{"formula": "ordered Sc1.5In0.5YN3", "sg": "P3m1, No. 156", "xc": "r²SCAN", "harmonic average of the effective mass of holes over crystal directions [m0]": 0.605}
{"formula": "ordered Cd0.5Zn0.5Se0.25Te0.75", "sg": "R3m, No. 160", "xc": "TASK", "harmonic average of the effective mass of holes over crystal directions [m0]": 0.324}